Calculated properties

Formula, Symmetry, Case, Method, Lowest optical phonon at the zone centre (negative if imaginary) [cm⁻¹]
tetragonal CsO2, -, +1.2% biaxial strain parallel to (001), PBEsol, 118.1
CdTiN2, "I-42d, tetragonal", -, r2SCAN, 108.0